Computed values

tetragonal Cu4TeSe5 (space group I4/m) / PBEsol / lowest q = 0 optical phonon frequency ν_opt (minus sign if imaginary): 65.24 cm-1
monoclinic Ba2CaMgZn2Se6 (space group C2/m) / PBEsol / lowest q = 0 optical phonon frequency ν_opt (minus sign if imaginary): 44.50 cm-1 / orientationally averaged electronic relative permittivity ε_r,∞: 6.458 / directionally averaged long-wavelength refractive index: 2.541